Calculated properties

PBEsol gives amorphous Al2Ti (melt-quenched) (remark: a learned potential made the glass) a shortest Ti–Ti distance of 2.38 angstrom, a minimum Ti–Al nearest-neighbour separation of 2.53 angstrom and a shortest Al–Al distance of 2.47 angstrom.